Simulation summary

At the r²SCAN level, Si: silicon with 1 C, 2 N and 1 H added, and 1 Si removed, in charge state +1, structure 1f3f2a shows an E − E_initial of -0.68 eV.